Calculated properties

An O atom (bonded to 2 Ga and 2 Zn at 1.89 to 2.13 Å) in amorphous phase of InGaZnO₄ (3 K/ps quench) (sample 3, generated by quenching, no defect introduced) was studied in DFT-r2SCAN (remark: such values missed their lab check; a learned potential made the glass), where its NQCC C_Q for ¹⁷O equals 2.46 MHz and its electric-field-gradient (EFG) asymmetry η equals 0.71.